Simulation summary

r²SCAN+rVV10 run on SrAuCrTe3 in P2_1/m, 197Au Mössbauer spectroscopy finished: Au Mössbauer ΔEQ = 0.76 mm/s, Vzz(Au) = 6.73 ×10²¹ V/m², ηQ(Au) = 0.61
r²SCAN with spin–orbit coupling run on CuAuSe4 in P2_1/m, hole carriers (remark: The undoped crystal's own electrons and holes change the coefficient by 10 μV/K or more up to 10¹⁹ per cm³ at 300 K, up to 10²⁰ at 600 K and up to 10²⁰ at 900 K, and the second set's often at heavier doping and lower temperature too. Those values, of which some even have their sign reversed, hang on the gap, and on giving electrons and holes the same relaxation time. r2SCAN usually makes a gap too narrow. HSE06 gives these bands a gap of 0.52 eV) finished: maximum PF/τ at 600 K with a Seebeck coefficient of at least 100 μV/K in magnitude = 16 ×10¹⁰ W/(m K² s)
r²SCAN with spin–orbit coupling run on Na3CoCr3S8 in R-3m finished: magnetocrystalline anisotropy energy per unit volume = -0.33 MJ/m³, magnetocrystalline anisotropy energy = -0.19 meV per magnetic atom
r²SCAN+rVV10 run on AuSn6Se3S2 in C2/m finished: Vzz(Au) = 3.30 ×10²¹ V/m², ηQ(Au) = 0.14, Au quadrupolar coupling constant CQ (absolute value) = 43.6 MHz, highest NQR transition frequency for Au = 21.9 MHz
r²SCAN+rVV10 run on In (101)/LaOCl (001) finished: interlayer distance at the interface = 3.23 angstrom
r²SCAN+rVV10 run on AuSO4 in Pbca, 197Au Mössbauer spectrum finished: Au Mössbauer ΔEQ = 0.69 mm/s, Vzz(Au) = 6.30 ×10²¹ V/m², ηQ(Au) = 0.42
r²SCAN with HSE06 band edges run on BaBi2B4O10 in P2_1/c, La incorporated on the Ba sublattice (La_Ba), in the growth regime where the defect forms most readily (remark: further charges may be stable) finished: energy of formation for net charge +1 with the electron chemical potential at the VBM = -1.95 eV
r2SCAN meta-GGA run on SrY in P4/nmm finished: bare plasma frequency ωpl = 1.65 eV, rms band velocity at the Fermi level = 2.27 ×10⁵ m/s, interconnect figure of merit ρλ = 44.4 ×10⁻¹⁶ Ω m², ħω_p,min = 1.19 eV, maximum plasma frequency = 1.84 eV, electrical resistivity times electron mean free path (ρ·λ) for transport along the best axis = 37.5 ×10⁻¹⁶ Ω m²